Calculated properties

PBE+D3(BJ) gives the neutral v_S defect (next to 3 Ti) in trigonal ordered Zr₀.₅Ti₀.₅SSe [#156] (in-plane strain: -3% biaxial, plane: (0001), cell size: 24 atoms, μi = μi(pure element)) a ΔEf of 3.26 eV. PET-OMAD-S (machine-learned potential) predicts that the neutral Si_Ge defect (site 2 of 5) in monoclinic ordered Ge₀.₃₁₂₅Si₀.₆₈₇₅ [#6] (supercell of 32 atoms, under germanium-rich conditions) has a ΔEf of -0.05 eV. GGA-PBEsol gives the neutral v_N defect in wurtzite AlN [#186] (biaxially strained by -0.5% in the (0001) plane, supercell of 36 atoms, nitrogen-rich) (remark: doubtful) a ΔEf of 6.12 eV. PBE+D3(BJ) gives the neutral Bᵢ defect in trigonal ordered NbS₀.₅Se₁.₅ [#156] (24 atoms per supercell, pure elements as reference) a ΔEf of 0.52 eV.